Calculated properties

Crystal  Symmetry  System  Functional  Remark  Result
trigonal BiTiZr6  P3, no. 143  -  DFT (PBEsol)  -  near-Fermi-level density of states (DOS, window half-width ≈ 0.4 eV) 1.392 states/eV per atom; total energy with respect to the Pm-3-ordered phase -16.07 meV per atom
trigonal ordered HfPtS0.5Se3.5  P3m1, no. 156  -  DFT-LDA  -  near-Fermi-level density of states (DOS, window half-width ≈ 0.4 eV) 0.199 states/eV per atom
orthorhombic CoSiTi  Pnma, no. 62  uniaxial [100] strain of -2%  DFT (PBEsol)  -  near-Fermi-level density of states (DOS, window half-width ≈ 0.4 eV) 0.777 states/eV per atom; energy relative to the unstrained structure 4.204 meV per atom; applied uniaxial stress (σ > 0 for tension) -4.936 GPa
Co3Ga2Al  P4/mmm  -  r2SCAN meta-GGA  -  near-Fermi-level density of states (DOS, window half-width ≈ 0.4 eV) 0.555 states/eV per atom
Pt3TiTeSe7  P3m1  at 1 GPa  MN15-L  -  near-Fermi-level density of states (DOS, window half-width ≈ 0.4 eV) 0.314 states/eV per atom
monoclinic Al6AsIn2N4Sb3  Cm, no. 8  -  HSE06 hybrid DFT  -  near-Fermi-level density of states (DOS, window half-width ≈ 0.4 eV) 0.077 states/eV per atom
trigonal HfS8Sn2V  P3m1, no. 156  ferromagnetic (10-10) sheets with alternating magnetization  rVV10  -  near-Fermi-level density of states (DOS, window half-width ≈ 0.4 eV) 0.280 states/eV per atom; maximum atom-resolved spin moment 0.942 μB; ΔE with respect to the FM-initialized state 56.03 meV per V atom
orthorhombic AlPt2  Pnma, no. 62  ε_biax = +1.5% in the (100) plane, all other strains zero  r2SCAN meta-GGA  -  near-Fermi-level density of states (DOS, window half-width ≈ 0.4 eV) 0.357 states/eV per atom; energy relative to the unstrained structure 9.995 meV per atom; half-trace of the in-plane stress tensor (compression negative) 7.024 GPa
monoclinic As3La3P2SbSc3  Cm, no. 8  -  DFT (PBEsol)  -  near-Fermi-level density of states (DOS, window half-width ≈ 0.4 eV) 0.199 states/eV per atom
tetragonal CoCr13Ir2  P4/mmm, no. 123  in the Fe13CoIr2 lattice  DFT (PBEsol)  doubtful  near-Fermi-level density of states (DOS, window half-width ≈ 0.4 eV) 0.972 states/eV per atom; spin polarisation near the Fermi level 19.86 %; polycrystalline shear modulus in the Voigt-Reuss-Hill approximation 129.7 GPa; Young's modulus (Voigt–Reuss–Hill average) 332.4 GPa; single-crystal elastic constant C11 396.2 GPa; single-crystal elastic constant C12 191.4 GPa
orthorhombic GeTe5  Cmcm, no. 63  -  r2SCAN meta-GGA  doubtful  near-Fermi-level density of states (DOS, window half-width ≈ 0.4 eV) 0.441 states/eV per atom
rhombohedral Fe6Ge4Zr  R-3m, no. 166  120° spin structure  DFT-LDA  -  near-Fermi-level density of states (DOS, window half-width ≈ 0.4 eV) 1.336 states/eV per atom; maximum atom-resolved spin moment 1.235 μB; energy relative to the FM-initialized state 129.9 meV per Fe atom
Ta2VSnSe8  P3m1  -1% uniaxial strain along [11-20]  optB88-vdW  -  near-Fermi-level density of states (DOS, window half-width ≈ 0.4 eV) 0.494 states/eV per atom; spin polarisation near the Fermi level 33.24 %; maximum atom-resolved spin moment 1.384 μB
rhombohedral AgAu8In3  R3m, no. 160  -  DFT (PBEsol)  -  near-Fermi-level density of states (DOS, window half-width ≈ 0.4 eV) 0.425 states/eV per atom
Ge5C  Fmmm  on the lattice of Si5C  DFT (PBEsol)  -  near-Fermi-level density of states (DOS, window half-width ≈ 0.4 eV) 0.159 states/eV per atom
ScICl  P1  -  r²SCAN+D3(BJ)  doubtful: the average over energy may be far from the value at the Fermi level itself, and can even change the other way  near-Fermi-level density of states (DOS, window half-width ≈ 0.4 eV) 0.577 states/eV per atom
monoclinic ordered Al0.5Ga0.5B2  C2/m, no. 12  -  HSE06 hybrid DFT  -  near-Fermi-level density of states (DOS, window half-width ≈ 0.4 eV) 0.115 states/eV per atom
orthorhombic CoSiZr  Pnma, no. 62  ε_biax = +2.4% in the (010) plane, all other strains zero  r²SCAN+rVV10  -  near-Fermi-level density of states (DOS, window half-width ≈ 0.4 eV) 0.671 states/eV per atom; energy relative to the unstrained structure 20.78 meV per atom; half-trace of the in-plane stress tensor (compression negative) 8.997 GPa
orthorhombic C5GeSn2  Imm2, no. 44  -  AM05  -  near-Fermi-level density of states (DOS, window half-width ≈ 0.4 eV) 0.282 states/eV per atom
La2Fe17  R-3m  -  r2SCAN meta-GGA  -  near-Fermi-level density of states (DOS, window half-width ≈ 0.4 eV) 0.682 states/eV per atom; spin polarisation near the Fermi level -56.09 %; maximum atom-resolved spin moment 2.724 μB
tetragonal CoGa2MgSr  P4/mmm, no. 123  treated as non-magnetic  mBEEF  doubtful: the average over energy may be far from the value at the Fermi level itself, and can even change the other way  near-Fermi-level density of states (DOS, window half-width ≈ 0.4 eV) 0.584 states/eV per atom
monoclinic NbSe5W  P21/m, no. 11  -  r²SCAN+rVV10  -  near-Fermi-level density of states (DOS, window half-width ≈ 0.4 eV) 0.182 states/eV per atom
hexagonal InPd3Sn2  P6/mmm, no. 191  ordered P6/mmm structure with 30% unlike-atom pairs  r2SCAN meta-GGA  -  near-Fermi-level density of states (DOS, window half-width ≈ 0.4 eV) 0.444 states/eV per atom
HfMnRhFe  F-43m  -  DFT (PBEsol)  -  near-Fermi-level density of states (DOS, window half-width ≈ 0.4 eV) 0.848 states/eV per atom; spin polarisation near the Fermi level 33.17 %; maximum atom-resolved spin moment 3.127 μB
orthorhombic Hf2SiZn3  Fmmm, no. 69  -  optB88-vdW  -  near-Fermi-level density of states (DOS, window half-width ≈ 0.4 eV) 0.328 states/eV per atom
tetragonal BaNb5O8  P4/m, no. 83  ε_biax = +1.5% in the (001) plane, all other strains zero  HSE06 hybrid DFT  -  near-Fermi-level density of states (DOS, window half-width ≈ 0.4 eV) 0.132 states/eV per atom; energy relative to the unstrained structure 7.554 meV per atom; half-trace of the in-plane stress tensor (compression negative) 5.955 GPa
tetragonal As2V3  P4/m, no. 83  -  r2SCAN meta-GGA  doubtful  near-Fermi-level density of states (DOS, window half-width ≈ 0.4 eV) 0.544 states/eV per atom; spin polarisation near the Fermi level 17.50 %; maximum atom-resolved spin moment 1.674 μB
Ti5Co2  C2/c  -  HSE12s  doubtful: the average over energy may be far from the value at the Fermi level itself, and can even change the other way  near-Fermi-level density of states (DOS, window half-width ≈ 0.4 eV) 0.471 states/eV per atom
monoclinic Ca3LaRh4Sn8  Cm, no. 8  pressure: 1 GPa  r2SCAN meta-GGA  -  near-Fermi-level density of states (DOS, window half-width ≈ 0.4 eV) 0.378 states/eV per atom
rhombohedral ordered TaSe0.75S1.25  R3m, no. 160  -  DFT-LDA  -  near-Fermi-level density of states (DOS, window half-width ≈ 0.4 eV) 0.479 states/eV per atom
trigonal Pt3Se7TeZr  P3m1, no. 156  +3% uniaxial deformation along [11-20], cell otherwise fixed  r²SCAN+D3(BJ)  -  near-Fermi-level density of states (DOS, window half-width ≈ 0.4 eV) 0.240 states/eV per atom; energy relative to the unstrained structure 9.258 meV per atom; applied uniaxial stress (σ > 0 for tension) 4.262 GPa
TiNi3Si2  C2/m  on the lattice of ZrNi3Si2  HSE06 hybrid DFT  -  near-Fermi-level density of states (DOS, window half-width ≈ 0.4 eV) 0.429 states/eV per atom